DFT results

With SevenNet-l3i5+D3(BJ) (machine-learned potential), we obtain for Ag2InGaTe4 (space group I-4) an energy of mixing from AgInTe2 and AgGaTe2 in the I-42d structure of 1.265 meV/atom.
With GGA-PBE, we obtain for a bismuth atom occupying a lead lattice site (BiPb) (site 2 of 2) in Pb2ZrTiO6 (lead zirconium titanium oxide) (space group P4mm) (1 out of 8) a substitution energy of 1.20 eV.
Calculations on a nitrogen atom occupying a carbon lattice site (NC) (site 3 of 3) in NbTi3C4 (niobium titanium carbide) (space group Pmmm) (1 out of 16) with GGA-PBE (remark: doubtful: it includes the strain energy of another functional's geometry) yield a substitution energy of -1.93 eV.
With GGA-PBEsol, we obtain for the (010) surface of VCoSi (space group Pnma) (3.5 Å film) a mean distance to the nearest neighbour of 2.212 Å, a distance between the film's outermost nuclei of 2.367 Å and a shortest distance between two atoms of 2.171 Å.
Calculations on Sn substituting for Al in Zr2AlN (space group P63/mmc) (1 in 8) with LDA (remark: doubtful: it includes the strain energy of another functional's geometry) yield a substitution energy of -0.45 eV.
Calculations on a nanosheet of CdCl2 (cadmium chloride) (space group R-3m) (thickness of 2 layers) with PBEsol+D3(BJ) yield an electron affinity of 4.35 eV.
Calculations on a vanadium atom occupying a zirconium lattice site (site 2 of 2) in ZrTaC2 (zirconium tantalum carbide) (space group P-3m1) (1 out of 9) with PET-OMat-S (machine-learned potential) yield a substitution energy of 1.52 eV.
Calculations on ZrPtSi2 (zirconium platinum silicide) (space group Pmn21) with GGA-PBE yield a density of states within about 0.4 eV of the Fermi level of 0.330 states/eV per atom.
With HSE06@PBE, we obtain for a (001)-oriented surface of AsIr2S2Sb (space group P21) (17.7-Å-thick slab) an electron affinity of 4.33 eV.
With LDA, we obtain for PtSSe3Sn (space group P3m1) a density of states within about 0.4 eV of the Fermi level of 0.193 states/eV per atom.
With GGA-PBEsol, we obtain for a (11-20)-oriented surface of ZnSnN2 (zinc tin nitride) (space group P3m1) (3.4-Å-thick slab) a surface energy of 1.11 J/m2.
With LDA, we obtain for Pb2Sn2Se3S (space group I4/mmm) (remark: doubtful: the cell and its end members may not have kept one structure) an energy of mixing from PbSnS2 and PbSnSe2 in the Pmm2 structure of 4.584 meV/atom.
Calculations on a magnesium atom occupying an aluminum lattice site (MgAl) (next to 4 P) in Al4AsP3 (space group Amm2) (-1.2% (001) epitaxial strain, dopant fraction 1/16) with LDA yield a substitution energy of 1.09 eV.
With GGA-PBEsol, we obtain for a (010)-oriented surface of LaYSc2O6 (lanthanum yttrium scandium oxide) (space group Cm) (6.8-Å-thick slab) (remark: doubtful: it includes the strain energy of another functional's geometry) a surface energy of 1.22 J/m2.
Calculations on AsGa4In4P2Sb5 (space group Fmm2) with GGA-PBE yield a volume of 29.7 Å³/atom.
With r²SCAN+rVV10, we obtain for a (100)-oriented surface of TiSi (titanium silicide) (space group Cmmm) (7.2-Å-thick slab) a surface energy of 1.80 J/m2.
With LDA, we obtain for a lead atom occupying a scandium lattice site (PbSc) in AlGaInO6Sc (space group R3) (1 out of 4) a net spin moment of the cell of 0.926 μB and a largest spin moment on one atom of 0.140 μB.
Calculations on neutral gallium on the copper site (GaCu) in chalcopyrite CuGaSe2 (32 atoms per supercell, pure elements as reference) with GGA-PBE (remark: doubtful: it includes the strain energy of another functional's geometry) yield a formation energy of 1.80 eV.
When Ru (P63/mmc) is measured, the work function is 4.8 eV (polycrystal, preferred literature value). With GGA-PBEsol, we obtain for a (111)-oriented surface of Ru (space group Fm-3m) (6.5-Å-thick slab) a work function of 5.17 eV.
Calculations on the (0001) surface of Rh2O3 (space group R-3c) (4.6 Å film) with optB88-vdW yield an ionization potential of 5.05 eV.
Calculations on Ge substituting for In in InGaAlP3 (space group P3m1) (1 in 4) with GGA-PBEsol (remark: doubtful: it includes the strain energy of another functional's geometry) yield a substitution energy of 0.96 eV.
Calculations on the neutral beryllium self-interstitial (Be_i) in Be4Se3Te (space group P-43m) (32-atom simulation cell) with r²SCAN yield a largest shift of a host atom of 1.167 Å.
With GGA-PBEsol, we obtain for a (11-20)-oriented surface of ZnCdSe2 (zinc cadmium selenide) (space group R3m) (6.2-Å-thick slab) a mean distance to the nearest neighbour of 2.451 Å, a distance between the film's outermost nuclei of 4.645 Å and a shortest distance between two atoms of 2.381 Å.
With GGA-PBEsol, we obtain for neutral tellurium on the copper site (TeCu) in CuAlTe2 (copper aluminum telluride) (space group P-3m1) (36-atom simulation cell) a mean outward shift of the defect site's first shell of neighbours of 0.174 Å and a largest shift of a host atom of 0.232 Å.